compound	symmetry	case	functional	result
monoclinic fergusonite LuNbO4	-	Pb_Lu center	the study of a defect (r2SCAN, along one configuration coordinate)	width of the defect's emission band at half its height, at 300 K 0.57 eV; defect's Huang-Rhys factor 10.3
glaserite-type K3Na(SeO4)2	#164	-	r2SCAN+rVV10	bulk modulus 38 GPa
As1 Ca1 Na1 O4	#62	-	DFT-r2SCAN	shear modulus 36 GPa; Young's modulus 92 GPa
Bi7 Ho1 O48 V8 Zn16	#1	-	DFT-r2SCAN	bulk modulus 86 GPa
O10 Ru3 Sr2	#2	-	DFT-r2SCAN	net magnetic moment 0.0 μB/atom
S1 Si1 Y2	#141	(001) surface plane	DFT-r2SCAN	work function 3.8 eV
Ag1 Rh4 Sc5	#123	-	DFT-r2SCAN	bulk modulus 130 GPa
O7 Rb2 Tl2 V2	#164	(01-11) surface plane, on: anion	r2SCAN+U	adsorption energy of H on an anion 0.16 eV